r²SCAN+rVV10 predicts that HfCl4 adsorbed on a full inhibitor layer of diethyl sulfide (bound by Et2S → C2H5S* + C2H5*; 2.7 per nm²), less one molecule per cell, on bare (110) face of tungsten (1.48 nm² periodic slab model) has a shortest distance from the molecule's Hf to the surface's W of 2.87 Å.